DFT results

ωB97X-D3(BJ) run on gas-phase ligand-exchange reaction RuOF4 + Al(CH3)3 → RuO(CH3)F3 + Al(CH3)2F finished: r(Al–F) for the bond formed in the second product = 1.67 Å, Mayer bond order of the new Al-F bond in the second product = 1.06, net charge on Al in the second product from Hirshfeld population analysis = 0.65 e
ωB97X-D3(BJ) run on intermediate species in the vapor-phase ligand exchange of AlF3 with Al(C2H5)3 producing Al(C2H5)F2 and Al(C2H5)2F, singlet, with both the old and the new bonds finished: distance between the Al and F atoms that become bonded in the reaction = 1.84 Å, Al-F MBO (bond formed on reaction) = 0.53